First-principles data

[DFT (PBEsol)] Zn3Pt2Sc in P6/mmm: density of states within about 0.2 eV of the Fermi energy = 0.547 states/eV per atom, Hill shear modulus = 56.07 GPa, modulus of elasticity (Hill average) = 149.4 GPa, elastic stiffness coefficient c11 = 209.8 GPa, elastic stiffness coefficient c12 = 111.5 GPa, elastic stiffness coefficient c13 = 103.8 GPa
[MACE-MPA-0 (machine-learned potential)] Ta2NbIn in P4/mmm (remark: without LO-TO splitting): highest phonon wavenumber at q = 0 (without LO–TO splitting) = 198 cm^-1